We ran r2SCAN meta-GGA on Fe hopping between interstitial positions in β-Ga2O3 [#12] (path: the lowest for long-range travel along one line, charge +2) (remark: a rival form or path lies close; the supercell may bias an open shell's anisotropy; not checked against measurements) and found that its lowest principal value of the elastic dipole difference, saddle point minus orientation-averaged ground state (positive = expansive) is -11.5 eV, its middle eigenvalue of ΔP = P_saddle − ⟨P_ground state⟩, with ⟨ ⟩ the average over orientations (positive for lattice expansion) is -8.9 eV and its largest principal value of the saddle-point elastic dipole tensor relative to the orientationally averaged ground-state dipole tensor (positive for lattice expansion) is 4.5 eV. We ran r2SCAN meta-GGA on Co migration by the interstitial mechanism in HfO2 [Pca21] (path: the lowest for long-range travel along one line, charge +3) (remark: a change of spin could lower the barrier; the supercell may bias an open shell's anisotropy; not checked against measurements) and found that its lowest principal value of the elastic dipole difference, saddle point minus orientation-averaged ground state (positive = expansive) is -11.6 eV, its middle eigenvalue of ΔP = P_saddle − ⟨P_ground state⟩, with ⟨ ⟩ the average over orientations (positive for lattice expansion) is -5.3 eV and its largest principal value of the saddle-point elastic dipole tensor relative to the orientationally averaged ground-state dipole tensor (positive for lattice expansion) is 11.6 eV. When He hopping between interstitial positions in 3C-SiC [#216] (path: the lowest for long-range travel, charge 0) is calculated with HSE06 hybrid DFT (remark: not checked against measurements), the lowest principal value of the elastic dipole difference, saddle point minus orientation-averaged ground state (positive = expansive) is -6.0 eV, the middle eigenvalue of ΔP = P_saddle − ⟨P_ground state⟩, with ⟨ ⟩ the average over orientations (positive for lattice expansion) is 6.9 eV and the largest principal value of the saddle-point elastic dipole tensor relative to the orientationally averaged ground-state dipole tensor (positive for lattice expansion) is 6.9 eV. When Li migration by the interstitial mechanism in α-quartz SiO2 [P3221] (path: the lowest for long-range travel along one line, charge +1) is calculated with DFT (PBEsol) (remark: not checked against measurements), the lowest principal value of the elastic dipole difference, saddle point minus orientation-averaged ground state (positive = expansive) is -1.0 eV, the middle eigenvalue of ΔP = P_saddle − ⟨P_ground state⟩, with ⟨ ⟩ the average over orientations (positive for lattice expansion) is -0.7 eV and the largest principal value of the saddle-point elastic dipole tensor relative to the orientationally averaged ground-state dipole tensor (positive for lattice expansion) is 1.2 eV. When P hopping between interstitial positions in monoclinic ZrHfO4 [#7] (an ordered alloy, path: the lowest for long-range travel along one line, charge -1) is calculated with r2SCAN meta-GGA (remark: a rival form or path lies close; not checked against measurements), the lowest principal value of the elastic dipole difference, saddle point minus orientation-averaged ground state (positive = expansive) is -10.6 eV, the middle eigenvalue of ΔP = P_saddle − ⟨P_ground state⟩, with ⟨ ⟩ the average over orientations (positive for lattice expansion) is 0.9 eV and the largest principal value of the saddle-point elastic dipole tensor relative to the orientationally averaged ground-state dipole tensor (positive for lattice expansion) is 19.5 eV. When Ta migration by the interstitial mechanism in diamond-cubic Ge [Fd-3m] (path: the lowest for long-range travel, charge +1) is calculated with DFT (PBEsol) (remark: the same calculation in r2SCAN missed its lab check), the lowest principal value of the elastic dipole difference, saddle point minus orientation-averaged ground state (positive = expansive) is 3.2 eV, the middle eigenvalue of ΔP = P_saddle − ⟨P_ground state⟩, with ⟨ ⟩ the average over orientations (positive for lattice expansion) is 5.2 eV and the largest principal value of the saddle-point elastic dipole tensor relative to the orientationally averaged ground-state dipole tensor (positive for lattice expansion) is 12.4 eV. When F hopping between interstitial positions in sinoite (Si2N2O) (path: the lowest for long-range travel along one line, charge -1) is calculated with HSE06 hybrid DFT (remark: not checked against measurements), the lowest principal value of the elastic dipole difference, saddle point minus orientation-averaged ground state (positive = expansive) is -8.0 eV, the middle eigenvalue of ΔP = P_saddle − ⟨P_ground state⟩, with ⟨ ⟩ the average over orientations (positive for lattice expansion) is 3.2 eV and the largest principal value of the saddle-point elastic dipole tensor relative to the orientationally averaged ground-state dipole tensor (positive for lattice expansion) is 11.0 eV. We ran r2SCAN meta-GGA on C migration by the interstitial mechanism in hexagonal La2O3 [P-3m1] (path: the lowest for long-range travel within one plane, charge -2) (remark: a rival form or path lies close; not checked against measurements) and found that its lowest principal value of the elastic dipole difference, saddle point minus orientation-averaged ground state (positive = expansive) is -6.5 eV, its middle eigenvalue of ΔP = P_saddle − ⟨P_ground state⟩, with ⟨ ⟩ the average over orientations (positive for lattice expansion) is -1.4 eV and its largest principal value of the saddle-point elastic dipole tensor relative to the orientationally averaged ground-state dipole tensor (positive for lattice expansion) is 9.8 eV. We ran HSE06 hybrid DFT on Na hopping between interstitial positions in monoclinic ZrO2 [#14] (path: the lowest for long-range travel within one plane, charge +1) (remark: a rival form or path lies close; not checked against measurements) and found that its lowest principal value of the elastic dipole difference, saddle point minus orientation-averaged ground state (positive = expansive) is -1.6 eV, its middle eigenvalue of ΔP = P_saddle − ⟨P_ground state⟩, with ⟨ ⟩ the average over orientations (positive for lattice expansion) is 12.7 eV and its largest principal value of the saddle-point elastic dipole tensor relative to the orientationally averaged ground-state dipole tensor (positive for lattice expansion) is 18.2 eV. When Zn migration by the vacancy mechanism in fcc Ir [Fm-3m] (path: the lowest for long-range travel, on Ir's site, paired with a vacancy of Ir) is calculated with RPBE (remark: the same calculation in PBEsol missed its lab check), the lowest principal value of the elastic dipole difference, saddle point minus orientation-averaged ground state (positive = expansive) is -2.7 eV, the middle eigenvalue of ΔP = P_saddle − ⟨P_ground state⟩, with ⟨ ⟩ the average over orientations (positive for lattice expansion) is 3.1 eV and the largest principal value of the saddle-point elastic dipole tensor relative to the orientationally averaged ground-state dipole tensor (positive for lattice expansion) is 14.3 eV. We ran HSE06 hybrid DFT on P hopping between interstitial positions in zinc blende SiGe (an ordered alloy, path: the lowest for long-range travel, charge -1) (remark: a rival form or path lies close; not checked against measurements) and found that its lowest principal value of the elastic dipole difference, saddle point minus orientation-averaged ground state (positive = expansive) is -8.3 eV, its middle eigenvalue of ΔP = P_saddle − ⟨P_ground state⟩, with ⟨ ⟩ the average over orientations (positive for lattice expansion) is -3.0 eV and its largest principal value of the saddle-point elastic dipole tensor relative to the orientationally averaged ground-state dipole tensor (positive for lattice expansion) is 11.9 eV. We ran r2SCAN meta-GGA on Cl hopping between interstitial positions in cubic Y2O3 [#206] (path: the lowest for long-range travel, charge -1) (remark: a rival form or path lies close; not checked against measurements) and found that its lowest principal value of the elastic dipole difference, saddle point minus orientation-averaged ground state (positive = expansive) is -2.1 eV, its middle eigenvalue of ΔP = P_saddle − ⟨P_ground state⟩, with ⟨ ⟩ the average over orientations (positive for lattice expansion) is 0.9 eV and its largest principal value of the saddle-point elastic dipole tensor relative to the orientationally averaged ground-state dipole tensor (positive for lattice expansion) is 7.3 eV. When Co migration by the vacancy mechanism in Rh [Fm-3m] (path: the lowest for long-range travel, on Rh's site, paired with a vacancy of Rh) is calculated with DFT (PBEsol) (remark: this method missed its lab check), the lowest principal value of the elastic dipole difference, saddle point minus orientation-averaged ground state (positive = expansive) is 0.0 eV, the middle eigenvalue of ΔP = P_saddle − ⟨P_ground state⟩, with ⟨ ⟩ the average over orientations (positive for lattice expansion) is 0.7 eV and the largest principal value of the saddle-point elastic dipole tensor relative to the orientationally averaged ground-state dipole tensor (positive for lattice expansion) is 11.2 eV. When Si hopping between interstitial positions in ZB InP (path: the lowest for long-range travel, charge +2) is calculated with HSE06 hybrid DFT (remark: a rival form or path lies close; the same calculation in r2SCAN missed its lab check), the lowest principal value of the elastic dipole difference, saddle point minus orientation-averaged ground state (positive = expansive) is -3.4 eV, the middle eigenvalue of ΔP = P_saddle − ⟨P_ground state⟩, with ⟨ ⟩ the average over orientations (positive for lattice expansion) is 3.5 eV and the largest principal value of the saddle-point elastic dipole tensor relative to the orientationally averaged ground-state dipole tensor (positive for lattice expansion) is 11.9 eV. We ran DFT (PBEsol) on La migration by the interstitial mechanism in β-Si3N4 [P63/m] (path: the lowest for long-range travel along one line, charge +3) (remark: not checked against measurements) and found that its lowest principal value of the elastic dipole difference, saddle point minus orientation-averaged ground state (positive = expansive) is -2.4 eV, its middle eigenvalue of ΔP = P_saddle − ⟨P_ground state⟩, with ⟨ ⟩ the average over orientations (positive for lattice expansion) is 0.5 eV and its largest principal value of the saddle-point elastic dipole tensor relative to the orientationally averaged ground-state dipole tensor (positive for lattice expansion) is 0.5 eV. When Zr hopping between interstitial positions in cubic diamond (C) (path: the lowest for long-range travel, charge 0) is calculated with DFT (PBEsol) (remark: depends on the cell's size; the same calculation in r2SCAN missed its lab check), the lowest principal value of the elastic dipole difference, saddle point minus orientation-averaged ground state (positive = expansive) is -28.5 eV, the middle eigenvalue of ΔP = P_saddle − ⟨P_ground state⟩, with ⟨ ⟩ the average over orientations (positive for lattice expansion) is -23.6 eV and the largest principal value of the saddle-point elastic dipole tensor relative to the orientationally averaged ground-state dipole tensor (positive for lattice expansion) is 44.9 eV. We ran DFT (PBEsol) on Sn migration by the interstitial mechanism in zinc-blende GaAs [F-43m] (path: the lowest for long-range travel, charge +2) (remark: a rival form or path lies close; the same calculation in r2SCAN missed its lab check) and found that its lowest principal value of the elastic dipole difference, saddle point minus orientation-averaged ground state (positive = expansive) is -3.1 eV, its middle eigenvalue of ΔP = P_saddle − ⟨P_ground state⟩, with ⟨ ⟩ the average over orientations (positive for lattice expansion) is -1.5 eV and its largest principal value of the saddle-point elastic dipole tensor relative to the orientationally averaged ground-state dipole tensor (positive for lattice expansion) is 2.1 eV. When Cl hopping between interstitial positions in theta-Al2O3 [#12] (path: the lowest for long-range travel along one line, charge -1) is calculated with r2SCAN meta-GGA (remark: not checked against measurements), the lowest principal value of the elastic dipole difference, saddle point minus orientation-averaged ground state (positive = expansive) is -16.9 eV, the middle eigenvalue of ΔP = P_saddle − ⟨P_ground state⟩, with ⟨ ⟩ the average over orientations (positive for lattice expansion) is -2.6 eV and the largest principal value of the saddle-point elastic dipole tensor relative to the orientationally averaged ground-state dipole tensor (positive for lattice expansion) is 16.2 eV. We ran HSE06 hybrid DFT on Cl migration by the vacancy mechanism in bixbyite In2O3 [Ia-3] (path: the lowest for long-range travel, on O's site, paired with a vacancy of O, charge +3) (remark: a rival form or path lies close; not checked against measurements) and found that its lowest principal value of the elastic dipole difference, saddle point minus orientation-averaged ground state (positive = expansive) is -2.5 eV, its middle eigenvalue of ΔP = P_saddle − ⟨P_ground state⟩, with ⟨ ⟩ the average over orientations (positive for lattice expansion) is 7.5 eV and its largest principal value of the saddle-point elastic dipole tensor relative to the orientationally averaged ground-state dipole tensor (positive for lattice expansion) is 15.8 eV.